LaAuAl5 (No. 123) by vdW-DF → atomic volume 22 Å3/atom